Calculated properties

Within r²SCAN+U+rVV10, Fe4Ta2O9 in C2 is found to have a shear modulus of 53 GPa and a Young's modulus of 143 GPa.
Within DFT (r2SCAN), ScMnCoSi$_2$ (scandium manganese cobalt silicide) in P4/nmm, No. 129 is found to have a shear modulus of 92 GPa and a Young's modulus of 229 GPa.
WRe$_3$ intermetallic in P4$_2$/mmc, No. 131 was studied in DFT (r2SCAN), where its shear modulus equals 138 GPa and its Young's modulus equals 368 GPa.
Within r²SCAN+U, LuCuO3 in P21/c is found to have a shear modulus of 71.6 GPa and a Young's modulus of 187 GPa.
ZnGa$_2$S$_4$ (zinc gallium sulfide) in Fd$\bar{3}$m, No. 227 was studied in DFT (PBEsol), where its shear modulus equals 38 GPa and its Young's modulus equals 100 GPa.
Within r²SCAN+rVV10, TiMoCo$_2$Ge$_2$ (titanium molybdenum cobalt germanide) in I$\bar{4}$2d, No. 122 is found to have a shear modulus of 106 GPa and a Young's modulus of 269 GPa.
BaClF$_5$ in I4/mcm, No. 140 was studied in DFT (r2SCAN), where its shear modulus equals 16 GPa and its Young's modulus equals 43 GPa.
Within r²SCAN+U+rVV10, CoCrF$_7$ (cobalt chromium fluoride) in P1, No. 1 is found to have a shear modulus of 16 GPa and a Young's modulus of 39 GPa.
Within DFT (r2SCAN), ZrNb$_3$Fe$_8$ intermetallic in I$\bar{4}$2d, No. 122 is found to have a shear modulus of 90 GPa and a Young's modulus of 229 GPa.
FeIn$_2$Al$_2$O$_6$N in P6$_3$mc, No. 186 was studied in r²SCAN+U, where its shear modulus equals 86 GPa and its Young's modulus equals 225 GPa.
SrGe6 in R-3m was studied in r²SCAN+rVV10, where its shear modulus equals 45 GPa and its Young's modulus equals 110 GPa.
Within DFT (r2SCAN), α-BeCl$_2$ in Ibam, No. 72 is found to have a shear modulus of 5 GPa and a Young's modulus of 13 GPa.
Within DFT (PBEsol), FeRhIn$_6$ intermetallic in Pmn2$_1$, No. 31 is found to have a shear modulus of 50 GPa and a Young's modulus of 126 GPa.
Within DFT (r2SCAN), Fe$_{16}$Al$_6$GeO$_{32}$ in P1, No. 1 is found to have a shear modulus of 80 GPa and a Young's modulus of 213 GPa.
Within r²SCAN+U, Mn$_4$Al$_2$B$_4$PoO$_{12}$ in I$\bar{4}$2m, No. 121 is found to have a shear modulus of 56 GPa and a Young's modulus of 148 GPa.
Li$_3$LaGa$_2$ intermetallic in C2/m, No. 12 was studied in DFT (r2SCAN), where its shear modulus equals 16 GPa and its Young's modulus equals 42 GPa.